Computed values

Q: What does PBEsol (partly with r2SCAN force constants) + T-matrix and Boltzmann transport give for a substitutional Sb impurity at the C site in 3C-silicon carbide (charge +1, defect conc. 1E20 cm-3, w/o free-carrier scattering) (remark: the same calculation in r2SCAN missed its lab check on dopants that give free carriers; the defect's scattering is probably a little low; may not be converged in the phonon mesh)?
A: The lattice thermal conductivity reduction at room temperature is 65 % and the defect-induced thermal resistivity at room temperature is 3.9 m K/kW.